Formula	Functional	Remark	Adsorption energy from the free atom (negative if bound) [eV]
isolated N adatom on Mo(211)	r2SCAN+rVV10	not checked against measurements; the slab's magnetism may be an artefact	-6.430
single Co adatom on Cu(100) with Pt in a quarter of its top layer	RPBE	the same calculation in r2SCAN+rVV10 missed its lab check on metal adatoms; the added element's arrangement is assumed	-2.819
single Co adatom on Ta(110) with Mn in a quarter of its top layer	DFT (PBEsol)	the same calculation in r2SCAN+rVV10 missed its lab check on metal adatoms; the adatom is partly embedded, or the surface buckles under it; functionals disagree on its spin; the clean slab's structure differs between functionals; the added element's arrangement is assumed	-5.794
a single Bi adatom on Si(100)-(2×1), with one H on each dimer atom	DFT (PBEsol)	the same calculation in r2SCAN+rVV10 missed its lab check on metal adatoms	-1.934
a single Co adatom on Au(111) under 3% of biaxial compression	DFT (PBEsol)	the same calculation in r2SCAN+rVV10 missed its lab check on metal adatoms	-3.203
single Co adatom on Al(111) with Mn in a quarter of its top layer	RPBE	the same calculation in r2SCAN+rVV10 missed its lab check on metal adatoms; a lower site may have been missed; the adatom is metastable, as it's lower once it enters or rearranges the surface; the adatom is partly embedded, or the surface buckles under it; functionals disagree on its spin; the added element's arrangement is assumed	-3.886